formula  symmetry  case  functional  work function [eV]
Fe2Pr5B6  R-3m, #166  (0001)-oriented surface  r2SCAN meta-GGA  3.0
PdNi2Th2  P4/mbm, #127  (2 1 1)-oriented surface, no spin  r2SCAN meta-GGA  3.2
Bi2Pb2Ca  Cmcm, #63  (0 1 0)-oriented surface  r2SCAN meta-GGA  3.6
Co2BaGe2  I4/mmm, #139  (0 0 1)-oriented surface, no spin  DFT (PBEsol)  1.4
V2GeN  P63/mmc  (10-10) surface  r2SCAN meta-GGA  3.7
Mo2V3B6  Cmmm, #65  (1 1 1)-oriented surface  r2SCAN meta-GGA  4.7
InPt7Si2  I4/mmm, #139  (1 0 3)-oriented surface  r2SCAN meta-GGA  5.0
Al5NbTi2  I4/mmm, #139  (1 1 2)-oriented surface  r2SCAN meta-GGA  4.0
Al3TiTh2  R-3m, #166  (11-23)-oriented surface  r2SCAN meta-GGA  3.6
rock-salt ScSb  Fm-3m  (100) surface  r2SCAN meta-GGA  4.3
CoSc5  Cmcm, #63  (0 4 1)-oriented surface  r2SCAN meta-GGA  3.5
BaCo5As3  Cmcm  (021) surface  r2SCAN meta-GGA  3.1
VFe2Si  Fm-3m, #225  (3 3 1)-oriented surface  r2SCAN meta-GGA  4.1
In2Ba  Imma, #74  (0 1 1)-oriented surface  r2SCAN meta-GGA  2.7
InHfIr2  I4/mmm, #139  (2 1 3)-oriented surface  r2SCAN meta-GGA  4.4
PtCoTi  Cmcm, #63  (1 3 1)-oriented surface  r2SCAN meta-GGA  4.6